Simulation summary

Formula  Symmetry  System  Functional  Remark  Result
diamond-cubic Ge  Fd-3m  (001) surface, 4.3 Å film, hydrogen-capped  DFT (PBE)  -  ionization potential 5.47 eV
Mo2Fe  -  (001) film, about 13 Å thick ({110} on the underlying cubic axes), with Re for the outermost Mo  optB86b-vdW  -  E_vac − E_F 5.47 eV
InN2Tl  P3m1, #156  neutral N self-interstitial, supercell size: 32 atoms  B3LYP  doubtful: the moment doesn't fit the electron count, so bands are partly filled on this k-mesh  calculated E_gap (HOMO-LUMO) 0.000 eV; total spin magnetic moment of the cell 1.5 μB; maximum atom-resolved spin moment 0.545 μB
Nb2W3Mo2  C2/m  (001) surface, 14.0 Å film  DFT-LDA  -  surface energy γ 3.98 J m-2
Nb3O10Ta  Pm, #6  -  SevenNet-0+D3(BJ) (machine-learned potential)  doubtful: it relaxed to a cell whose proportions differ from the given one's by over 8%  atomic volume 16.9 Å^3/atom
BiLi3S3  R3c, #161  Pb replacing Bi, 25% Pb substitution  DFT (PBEsol)  -  total spin magnetic moment of the cell 0.926 μB; maximum atom-resolved spin moment 0.101 μB
δ-NNb  -  -  DFT (PBE)  -  density of electronic states g(E) within roughly 0.4 eV on either side of the Fermi level 0.474 states/eV per atom
InGa2Al2Sb5  Cm  neutral Sb vacancy (next to 1 Ga and 3 In), 30-atom cell, from the pure elements  PET-OMat-S (machine-learned potential)  -  energy of formation 1.58 eV